formula & system & theory & remark & Bader atomic charge q(Ge) in the electronic ground state [e] & atoms-in-molecules (AIM) charge on Ge with the core vacancy present and its charge counted [e] & initial-state ΔBE(Ge 3d5/2) range across like atoms (max − min) [eV] \\
\hline
bare Ge(100), with buckled dimers (p(2×2)) & surface Ge atom (bonded to 3 Ge, and to C of the adsorbate; 0.6 Å below the adsorbate-free surface's top heavy atom; one of 2 alike) beside intact adsorbed Ru(EtCp)2, coverage 0.78 per nm² & r²SCAN on r²SCAN+rVV10 geometries & partly dissociated, with a bond stretched by over 18% & 0.16 & -0.12 & 0.16 \\